DFT results

r2SCAN+rVV10 gives Sn(CH3)2(SCN)2 (space group Pmmn) a calculated bandgap energy of 4.2 eV.
HSE06 predicts that Rb2NaAlH6 (space group Fm-3m) has a calculated direct gap E_g^dir of 3.75 eV and a calculated electronic band gap E_g with SOC included of 3.31 eV.
r²SCAN predicts that TiRh5In4 (space group P4/mmm) has a real part ε_1 of the complex permittivity for 633 nm light of 3.4 and an optical dielectric constant (imaginary part, 633 nm) of 17.
r²SCAN predicts that orthorhombic SrAgZn₂In (space group Imm2, #44) has a per-atom electron population of the occupied In(5p) states of 3.2 and an occupied In 5p band center relative to the Fermi level of -2.41 eV.
r²SCAN predicts that monoclinic Ho₂Co₃Si₅ (space group C2/c, #15) has a per-atom electron population of the occupied Ho(5d) states of 2.5, an occupied Ho 5d band center relative to the Fermi level of -3.29 eV, a per-atom electron population of the occupied Co(3d) states of 8.0, an occupied Co 3d band center relative to the Fermi level of -2.08 eV, a per-atom electron population of the occupied Si(3p) states of 2.8 and an occupied Si 3p band center relative to the Fermi level of -4.07 eV.
r²SCAN predicts that Ca2PtGa6 (space group P-3m1) has a V/N of 19 Å3/atom.
r²SCAN gives orthorhombic La₆Sn₂Ge (space group Amm2, #38) a Bader volume averaged over La sites of 28.8 Å³, a Bader volume averaged over Sn sites of 42.2 Å³ and a Bader volume averaged over Ge sites of 34.6 Å³.
r²SCAN gives orthorhombic ZrRhGa₄ (space group Cmcm, #63) a per-atom electron population of the occupied Ga(4p) states of 2.1 and an occupied Ga 4p band center relative to the Fermi level of -3.97 eV.